formula & space group & method & result \\
\hline
Sc2Pd6Be & Fm-3m & DFT-r2SCAN & ρ$_{calc}$ 9.00 g/cc; ΔE vs. competing phases -8 meV/atom; crystal binding energy relative to isolated atoms 4.89 eV atom⁻¹; density of states at the Fermi energy 0.14 per eV per atom \\
Ta$_5$Si$_8$ & I4/mcm & DFT-r2SCAN & ρ$_{calc}$ 9.68 g/cc; ΔE vs. competing phases 297 meV/atom; crystal binding energy relative to isolated atoms 6.13 eV atom⁻¹; density of states at the Fermi energy 0.38 per eV per atom \\
Zr2B3Bi & P-3m1 & r2SCAN+rVV10 & ρ$_{calc}$ 8.03 g/cc; ΔE vs. competing phases 55 meV/atom; crystal binding energy relative to isolated atoms 6.42 eV atom⁻¹; density of states at the Fermi energy 0.22 per eV per atom \\
Cs2NaAlAs2 & Ibam & r2SCAN+rVV10 & ρ$_{calc}$ 4.23 g/cc; ΔE vs. competing phases -66 meV/atom; crystal binding energy relative to isolated atoms 2.85 eV atom⁻¹ \\